Calculated properties

atomic H coadsorbed with 11.8 preadsorbed O atoms per nm² on Ru(0001), lateral cell area: 1.02 nm² | RPBE//rev-vdW-DF2 (remark: the same calculation in rev-vdW-DF2 missed its lab check on clean surfaces) | reaction energy of formation from gaseous H$_2$ 0.02 eV | weakening of adsorption relative to the clean surface (positive if weaker) 0.49 eV